DFT results

optB88-vdW gives TiZrSe3S3 in Pm, No. 6 a volume of 22 Å³/atom.